DFT results

Crystal & System & Functional & Remark & Binding energy of 2 F relative to free atoms (positive = bound), with the Fermi level at the valence band maximum of amorphous InGaZnO4 [eV] & Total energy gain from adding 2 free F atoms, with the Fermi level in the middle of the gap of amorphous InGaZnO4 [eV] \\
\hline
O vacancy with 2 added F atoms near the amorphous SiO2/amorphous InGaZnO4 interface & at a depth of 2.2 Å in amorphous InGaZnO4 from interface 2 & HISS & one site in one model; the defect moves or rebonds away from this site; an unsure charge correction; a lower structure may be missing; not checked against measurements & 2.68 & 6.23 \\